First-principles data

formula & symmetry & case & method & remark & result & measured \\
\hline
BiSbS$_{2}$O$_{2}$ & Cmcm & - & DFT-r2SCAN & - & mean electron effective mass 0.37 m_e & - \\
Pb$_{2}$BiNbO$_{6}$ & P4/mmm & - & DFT-PBEsol & without LO-TO splitting & highest zone-center phonon frequency 703 cm-1 & - \\
antifluorite Na$_{2}$Te & - & - & DFT-r2SCAN & - & mean lattice thermal conductivity at 300 K 4.488 W/(m K); mean lattice thermal conductivity at 300 K with a single isotope of each element 4.532 W/(m K) & - \\
Zr$_{6}$NiGa$_{2}$ & P-62m & under 2 GPa pressure & DFT-r2SCAN & - & lowest optical phonon at the zone centre (negative if imaginary) 109.4 cm⁻¹ & - \\
Sr2PbO4-type Cd$_{2}$SnO$_{4}$ & - & under +3.6% shear between [001] and [010] & DFT-PBEsol & - & energy relative to the unstrained cell 2.688 meV/atom; shear stress 1.892 GPa & - \\
MnRh2Al3 & P4/mmm & - & AM05 & - & net magnetic moment 0.27 μB/atom & - \\
LiInSeTe & R3m & - & SG4 & - & mean electron effective mass 0.12 m_e & - \\
ordered Sc$_{0.5}$Al$_{0.5}$N & Pmc2$_{1}$ & - & GLLB-SC & - & computed band gap 3.57 eV & - \\
CdHgZn$_{2}$Te$_{4}$ & P-42m & - & SOGGA & - & formation energy -0.28 eV/atom & - \\
SiC & Imm2 & - & GLLB-SC & - & computed band gap 0.73 eV & SiC (6H, P63mc): band gap 3.0 eV (300 K) \\
GeSi$_{6}$C & P-42m & fixed SnSi$_{6}$C cell & DFT-HSE06 & - & density of states within about 0.2 eV of the Fermi level 0.010 states/eV per atom & - \\
FeB-type TiSi & Pnma & +1.6% biaxial (100) strain at constant perpendicular cell length & PET-MAD-S 1.6 (machine-learned potential) & - & lowest optical phonon at the zone centre (negative if imaginary) 158.3 cm⁻¹ & - \\
SbAl$_{3}$BAs$_{5}$ & R3m & - & PET-OMat-S (machine-learned potential) & - & elastic constant C11 94.59 GPa; elastic constant C12 39.75 GPa; elastic constant C13 34.21 GPa; elastic constant C33 121.2 GPa; elastic constant C44 -33.30 GPa & - \\
CuSnSeS$_{2}$ & C2/m & fixed PdSnSeS$_{2}$ cell & rVV10 & - & density of states within about 0.2 eV of the Fermi level 0.462 states/eV per atom & - \\
Zr4O & Pm-3m & - & DFT-r2SCAN & without LO-TO splitting & highest zone-center phonon frequency 440 cm-1 & - \\
TaPt & Cmcm & (010) biaxial strain, ε = -1.5% & DFT-HSE06 & - & volume 16.2 Å³/atom & - \\
CdZn$_{5}$S$_{4}$Te$_{2}$ & Cm & - & DFT-PBEsol & without LO-TO splitting & highest zone-center phonon frequency 312 cm-1 & - \\
MoTa$_{3}$ & Immm & under 8 GPa pressure & MS0 & - & volume 16.4 Å³/atom & - \\
Ca$_{4}$Sn$_{2}$Te$_{3}$Se$_{3}$ & C2/m & - & PET-OMat-S (machine-learned potential) & - & shear modulus (Hill average) 24.41 GPa; Young's modulus (Hill average) 61.13 GPa; highest zone-centre vibration of the computed cell 228.1 cm⁻¹; energy of mixing from Ca2SnTe3 and Ca2SnSe3 in the P-3m1 structure 24.68 meV/atom; Poisson's ratio (Hill average) 0.252; longitudinal speed of sound in a polycrystal 3.974 km/s & - \\
GaAlPSb & P222$_{1}$ & - & DFT-r2SCAN & - & volume 24.5 Å³/atom & - \\
Ta$_{2}$NbRu$_{6}$Pt$_{3}$ & C2/m & - & DFT-r2SCAN & - & mean distance from Nb to its 12 nearest neighbours 2.754 Å; mean distance from Ta to its 12 nearest neighbours 2.753 Å & - \\
KAgAsCl6 & C2 & - & DFT-PBEsol & - & volume 28.6 Å³/atom & - \\
SrAl$_{4}$ & I4/mmm & - & DFT-PBEsol & - & volume 21.8 Å³/atom & - \\
tau-MnAl & - & +0.5% axial strain in the [100] direction & DFT-PBEsol & - & lowest optical phonon at the zone centre (negative if imaginary) 297.4 cm⁻¹ & - \\